Computed values

- reaction NiCp2* → Ni(cyclo[CCHCHCHCH])(Cp)* + H* on Ni/Si-terminated NiSi(111) precovered with 2.6 H per nm², simulation cell of 1.54 nm² in the surface plane: optB88-vdW//rev-vdW-DF2 (remark: the same calculation in rev-vdW-DF2 missed its lab check on clean surfaces' barriers) activation barrier relative to the adsorbed reactant 1.00 eV, change in transition-state energy from the clean surface, with both energies relative to the gas 0.36 eV
- monoclinic Ga2O3, nitrogen-fluorine pair (N_O–F_O), most stable configuration of each charge state: HSE06 (remark: the pair may not be bound; not checked against measurements) relaxation volume at charge +2, Fermi level at the top of the valence band 5.4 Å^3, Ω_rel for q = +2 with EF at the conduction-band minimum 20.3 Å^3, change in formation energy per unit tensile biaxial strain in the (001) plane for charge state +2 with the Fermi level at the valence band maximum -227 meV/%, rate of change of formation energy with axial tensile strain, stress applied along [100] only, charge +2, electron chemical potential at the valence band maximum -95 meV/%
- Mo (110), bare, reaction [C4H9S]* + Mo(CO)6 → [C4H9S]Mo(CO)5* + CO at a full inhibitor layer of butanethiol (bound by BuSH → C4H9S* + ½ H2; 5.9 per nm²), less one molecule per cell,, lateral cell area 1.54 nm², under 10 Pa of gas: transition-state theory on optB88-vdW//r2SCAN+rVV10 (remark: not checked against measurements; from a constrained structure, not a true saddle; the final products' energy is unknown; with estimated vibrations) log10 of the site-normalized net reaction rate in s⁻¹ at 150 °C, with competing channels neglected -27.5, log10 of the site-normalized net reaction rate in s⁻¹ at 250 °C, with competing channels neglected -22.9, log10 of the site-normalized net reaction rate in s⁻¹ at 350 °C, with competing channels neglected -19.8
- Si0.5Ge0.5(100)(2×1) at 1 ML H coverage (one H on each dimer atom), reaction Si-H* + PH3 → Si-PH2* + H2, lateral cell area 1.22 nm², under 10 Pa of gas: transition-state theory on rev-vdW-DF2//r2SCAN+rVV10 (remark: this method missed its lab check on sticking probabilities; one random arrangement of the alloy; with estimated vibrations) log10 of the site-normalized net reaction rate in s⁻¹ at 150 °C, with competing channels neglected -20.1, log10 of the site-normalized net reaction rate in s⁻¹ at 250 °C, with competing channels neglected -16.0, log10 of the site-normalized net reaction rate in s⁻¹ at 350 °C, with competing channels neglected -13.2, log10 of the site-normalized net reaction rate in s⁻¹ at 450 °C, with competing channels neglected -11.2
- YAG (Y3Al5O12) (space group Ia-3d), Mo on Y's site: DD-RSH-CAM distance between Mo and its nearest neighbor O in the 0 charge state 2.12 Å, off-center displacement of Mo (charge state 0) 0.08 Å, distance between Mo and its nearest neighbor O in the -1 charge state 2.25 Å, off-center displacement of Mo (charge state -1) 0.01 Å
- amorphous In-Ga-Zn oxide (In:Ga:Zn = 2:1:2), In atom (bonded to 5 O; 2.83 Å from the defect) at an O vacancy holding two H (charge +2; as one H on metal and a hydroxyl; the missing O was bonded to 1 In, 1 Ga and 2 Zn; nearest metals Zn at 1.8 Å, Zn at 2.0 Å, Ga at 2.2 Å, In at 2.9 Å and Zn at 3.3 Å): r2SCAN (remark: such values missed their lab check, which had only other elements; a learned potential made the glass) indium-115 quadrupolar coupling C_Q 216 MHz, EFG tensor asymmetry 0.82
- HfO2 (space group Pca21), N on O's site next to a vacancy of O, in its lowest form at each charge: HSE06 (remark: not checked against measurements) E_f(strained) − E_f(unstrained) for q = -1 at EF = E_VBM, hydrostatic ΔV/V0 = -1.5% 10 meV, E_f(strained) − E_f(unstrained) for q = -1 at EF = E_VBM, hydrostatic ΔV/V0 = +1.5% -11 meV, change in defect formation energy at -2% biaxial strain in the (001) plane for charge state -1, with the Fermi level at the VBM 24 meV, change in defect formation energy at +2% biaxial strain in the (001) plane for charge state -1, with the Fermi level at the VBM -74 meV, formation energy change ΔE_form at the VBM for defect charge -1 (uniaxial stress ∥ [100], -1% strain) -17 meV, formation energy change ΔE_form at the VBM for defect charge -1 (uniaxial stress ∥ [100], +1% strain) 13 meV
- gaseous CrO2Cl⁻, triplet, anion of: chlorodioxochromium: ωB97X-D3(BJ) zero-point energy 0.188 eV
- non-crystalline InGaZnO4, O atom (bonded to 1 Ga and 3 Zn; 2.99 Å from the defect) at interstitial H (charge +1; as a hydroxyl; nearest metals Zn at 2.3 Å, Zn at 2.3 Å, Zn at 2.6 Å, Zn at 2.6 Å and In at 2.8 Å): r2SCAN (remark: not checked against measurements; a learned potential made the glass; without the cell's charged background, about 0.2 eV higher per unit of positive charge; with the core hole its sign may differ) O 1s binding energy shift without final-state effects, relative to the O average in the defect-free film 0.19 eV, initial-state ΔBE(O 1s) vs. the same atom without the defect -0.08 eV
- CH3N(C)CH2CNCH* → CH3N(C)CH2CNC* + H* on Ni(111): optB88-vdW//rev-vdW-DF2 (remark: not checked against measurements) reaction energy E_rxn, non-interacting separate adsorbates -0.18 eV
- cleavage of the Si–H bond in SiH(SiH3)2-H (Si cluster model) by aqueous NH2O⁻, 3 additional explicit water molecules, 1 M etchant, associative mechanism: r2SCAN-D4/SMD//B3LYP-D4 (remark: this method missed its lab check) free energy of activation ΔG_act (25 °C, max. rise from reactants or any prior minimum) 62.0 kJ mol⁻¹, log10(k_Eyring/s⁻¹) per bond at 25 °C with 1 mol/L etchant 1.9
- cyclo-[CH(SiH2)CHCHCHCH] on Si-terminated TaSi2(10-12): rev-vdW-DF2 net QTAIM charge on the adsorbate -1.58 e, work function shift on adsorption at 1 adsorbate per 1.53 nm² -0.50 eV, upper end of the adsorbate's harmonic vibrational spectrum 3122 cm⁻¹
- tin-doped SiGe (F-43m) with a dopant concentration of 3.7×10²⁰ atoms/cm³ (1.56% of the silicon replaced), ordered alloy, neutral dopants in a periodic supercell, undoped r2SCAN lattice parameters, without SOC: HSE06 on r2SCAN geometries (remark: not checked against measurements) host-core-aligned shift of the valence band maximum (VBM) with doping 0.019 eV, unfolded spectral weight of the valence band maximum 99 %, Sn character of the VBM 1.9 %, conduction-band shift ΔEc relative to the undoped crystal, aligned at the host cores 0.000 eV, spectral weight PKm(k) of the conduction band edge state 99 %, Sn share of the CB edge 0.9 %
- anatase TiO2 with 4 interstitial H and 1 Ti vacancy in 16 formula units, lowest-energy config. found, stress σ = 0: r2SCAN+rVV10 (remark: this method missed its lab check; these methods wrongly put other TiO2 phases below rutile) ΔE_tot w.r.t. the rutile-type phase -2.7 meV per formula unit
- amorphous In-Ga-Zn oxide (In:Ga:Zn = 4:2:3), Ga atom (bonded to 5 O; to 4 O without the defect; 3.06 Å from the defect) at an O vacancy holding two H (charge +2; as one H on metal and a hydroxyl; the missing O was bonded to 3 In and 1 Zn; nearest metals In at 2.0 Å, Zn at 2.1 Å, In at 2.3 Å, In at 2.7 Å and Ga at 3.1 Å): LAK on r2SCAN geometries (remark: such values missed their lab check; a learned potential made the glass) ⁷¹Ga quadrupole coupling constant (C_Q) 18.1 MHz
- O/NiAl(110) with 4.3 O atoms nm⁻² adsorbed on the originally clean surface, lateral cell area of 0.92 nm²: r2SCAN+rVV10 mean Bader charge (added O bonded to 2 Al and 1 Ni) -1.57 e, mean O-Ni bond length (added O bonded to 2 Al and 1 Ni) 1.920 Å, mean O-Al bond length (added O bonded to 2 Al and 1 Ni) 1.776 Å
- transition state of the first step of aqueous silicon–nitrogen bond cleavage by NH2O⁻ in the silicon nitride model compound Si(OH)3–NH2, 3 further explicit waters, etchant at 1 mol/L, associative path; at this point: Si-O forms: B3LYP-D4/C-PCM distance between the central Si and the leaving N 1.730 Å, modulus of the imaginary frequency ωi 128 cm⁻¹, Si-O distance (forming bond) 2.381 Å, entering group–reaction centre–leaving group angle 80 deg
- otherwise clean Si(001)-(2×1) with one subsurface Ga atom directly below the reaction site, reaction Cl* + H* → HCl(g) (recombinative desorption) at neighbouring atoms of two dimers in one row (Si-Cl and Si-H), 2.36 nm² slab cell: rev-vdW-DF2//r2SCAN+rVV10 (remark: not checked against measurements) overall reaction energy, products separated 2.35 eV
- α-cristobalite SiO2(101) with 4.9 single silanols per nm², surface O atom (bonded to Si, and to Hf of the adsorbate; 0.3 Å below the adsorbate-free surface's top heavy atom) beside the adsorbed product of the step O-HfBr3* + NH3 → O-HfBr2(NH2)* + HBr (earlier: HfBr4 binds at O-H and loses Br as HBr), coverage 0.61 per nm²: r2SCAN on r2SCAN+rVV10 geometries (remark: the product may have lower forms) Q_Bader of O (ground state) -1.44 e, Bader atomic charge q(O) in the core-hole final state, hole charge counted -0.83 e
- the gas-phase dissociative electron attachment e⁻ + ZnFI → ZnI + F⁻: CCSD(T)//ωB97X-D3(BJ) (remark: not checked against measurements) thermochemical onset at 0 K 1.86 eV
- one Mo atom on free-standing pristine monolayer 1H-TaS2: r2SCAN+rVV10 on rev-vdW-DF2 geometries (remark: not checked against measurements; noisy, as this method makes the sheet falsely magnetic) cross-layer diffusion barrier from the global-minimum site 2.51 eV
- bare W(110), HfCl4 adsorbed on a full inhibitor layer of 2,2,6,6-tetramethyl-3,5-heptanedione (enol) (bound by Hthd → C11H19O2* + ½ H2; 1.3 per nm²), less one molecule per cell,, 1.48 nm² cell: transition-state theory on rev-vdW-DF2//r2SCAN+rVV10 (remark: not checked against measurements; with estimated vibrations) activation energy for molecular desorption from the Arrhenius equation at 250 °C 2.85 eV, lg(k_des/s⁻¹), molecular desorption, T = 150 °C -15.7, lg(k_des/s⁻¹), molecular desorption, T = 250 °C -9.2, lg(k_des/s⁻¹), molecular desorption, T = 350 °C -4.8
- polar o-Hf0.5Zr0.5O2 with 6.25% of the cations replaced by Al and 1.56% of the O sites left vacant as compensation, biaxially strained (-1%) (111) film, single Hf15Zr15Al2O63 SQS, coherent polarization reversal, O-crossing path through Pbcm (cation planes traversed): r2SCAN (remark: not checked against measurements) ferroelectric switching barrier 148.8 meV per formula unit, E_reversed − E_initial (dopants fixed in place) 11.5 meV per formula unit, spontaneous polarization Ps (half the switched charge along c) 73.7 μC/cm²
- Cl-terminated Si(001)-(2×1) under −3.0% in-plane strain, reaction H(g) + Cl* → HCl(g) (abstraction by a radical) at a surface Si atom, 2.22 nm² slab cell: transition-state theory on HSE06-D3(BJ)//r2SCAN+rVV10 (remark: r2SCAN+rVV10 missed its lab check on barriers) log rate (base 10, s⁻¹ per free site) with the gas at 1 Torr as the initial state, at 400 °C 3.3, log rate (base 10, s⁻¹ per free site) with the gas at 1 Torr as the initial state, at 600 °C 4.0, log rate (base 10, s⁻¹ per free site) with the gas at 1 Torr as the initial state, at 800 °C 4.4, log rate (base 10, s⁻¹ per free site) with the gas at 1 Torr as the initial state, at 1000 °C 4.7
- surface reaction Hf(HBr)NBr_ads → HfNBr_ads + HBr_ads at the Hf/N-terminated (100) surface of HfN: rev-vdW-DF2 (remark: this method missed its lab check; the program warned about an electronic state; freeing the products takes more than this barrier; a reactant or product has no intact minimum; further bonds break past the saddle) activation barrier relative to the adsorbed reactant 0.23 eV
- InPtY (space group P-62m, #189), r²SCAN geometry: r2SCAN + Boltzmann transport with a constant mean free path (remark: not checked against measurements) transverse ordinary magnetoresistance Δρ/ρ0 (three-axis mean, B × mean free path = 100 T·nm) 2.3 %, transverse ordinary magnetoresistance Δρ/ρ0 (three-axis mean, B × mean free path = 1000 T·nm) 49 %, relative resistivity change from orbital motion in a longitudinal magnetic field, averaged over three axes at Bℓ = 100 T nm 1.1 %, relative resistivity change from orbital motion in a longitudinal magnetic field, averaged over three axes at Bℓ = 1000 T nm 18 %
- alpha-SnO (space group P4/nmm), vacancy of O next to a vacancy of O, charge +2: r2SCAN (remark: the vacancy's electrons may be shared out unevenly) average Bader charge of 2 Sn atoms 1.7 Å from the defect center 0.69 e, average Bader charge of 4 O atoms 2.9 Å from the defect center -1.31 e, average Bader charge of 2 Sn atoms 3.3 Å from the defect center 1.24 e, average Bader charge of 2 Sn atoms 3.4 Å from the defect center 1.25 e, net atomic charge from Bader analysis for one O atom 3.7 Å from the center of the defect -1.32 e, net atomic charge from Bader analysis for one O atom 3.8 Å from the center of the defect -1.31 e
- CO2 on hydroxylated wurtzite ZnO (10-10) with 3.0 on-top OH, 3.0 bridging OH and 3.0 co-adsorbed H2O molecules per nm², molecular adsorption, coverage 0.75 nm⁻²: r2SCAN+rVV10 (remark: at best metastable, as a reacted form is lower in r2SCAN+rVV10) shortest nonbonded C···Zn distance between adsorbate C and surface Zn 3.27 Å, largest C-O bond length change, adsorbed minus free molecule 0.003 Å
- zinc-blende InP (space group F-43m), interstitial H: G0W0 from r2SCAN + r2SCAN+rVV10 relaxation energies (remark: not converged with the cell's size; not checked against measurements) ε(+/−) − Ev 1.28 eV
- Si(OH)2F–OSi(OH)3 + H2O (aqueous Si–O cleavage, SiO2 cluster model), extra explicit H2O: 3, medium: pure water, mechanism: associative: LC-ωPBE-D3(BJ)/SMD//B3LYP-D4 (remark: this method missed its lab check) Gibbs free energy of the product complex relative to the separated reactants at 25 °C 19.3 kJ mol⁻¹
- β-Si3N4 (space group P63/m, #176), arsenic at an interstitial site, atoms exchanged with reservoirs of the pure elements: HSE06 (remark: a lower state may be missing; not checked against measurements) formation energy (charge -1, Fermi level at VBM) 9.51 eV, formation energy (charge -3, Fermi level at VBM) 18.22 eV
- tetragonal (P42/nmc) phase of ZrO2 doped with Zn on 9.38% of cation sites, with 4.69% of the O sites vacant for charge compensation, stress-free, Zr29Zn3O61 SQS supercell, one configuration: r2SCAN+rVV10 (remark: this method missed its lab check; the tetragonal cell is distorted, and is tetragonal only on average) ΔE relative to the polar Pca2_1 phase -53.0 meV per formula unit